- Cu2ZnSiS4 in Pmn21, C substituting for Si, 1 in 4: PBEsol substitution energy 3.85 eV
- ZrPt2Ag in I4/mmm, Cu substituting for Pt, 1 in 16: HSE06 substitution energy 1.59 eV
- MnNa₂O₆Te in R3, Fe_Mn, 1 in 4: r²SCAN+rVV10 substitution energy 2.53 eV
- NbSi₂Zr₂ in P4/mbm, W_Nb, 1 in 6: r²SCAN+rVV10 substitution energy 0.72 eV
- chalcopyrite AgGaSe2 in I-42d, Au substituting for Ga, 1 in 8: PET-OMat-S+D3(BJ) (machine-learned potential) substitution energy 2.42 eV
- C₂GeSi₁₁ in R3m, P_C (site 1 of 2), 1 in 6: BEEF-vdW (remark: doubtful: it includes the strain energy of another functional's geometry) substitution energy -1.89 eV
- BaH₄O₄P₂ in Ccce, N_O, 1 in 16: SevenNet-l3i5+D3(BJ) (machine-learned potential) substitution energy 4.72 eV
- Mg3BN3 in P4/mmm, Ga substituting for B, 1 in 8: SOGGA substitution energy 2.89 eV
- CaSb₂Ti in R3m, Lu_Ca, 1 in 7: PBEsol substitution energy 0.19 eV
- O₅Ti₄ in I4/m, Pb_Ti, 1 in 16: HSE06 (remark: doubtful: the cell isn't fully relaxed) substitution energy 6.01 eV
- AuCu₄La in F4̄3m, Ag_Au, 1 in 4: r²SCAN+SOC (remark: doubtful: it includes the strain energy of another functional's geometry) substitution energy 0.70 eV
- Pd₇Pt₅ in Cm, Ag_Pd (site 4 of 7), 1 in 21: r2SCAN substitution energy 0.13 eV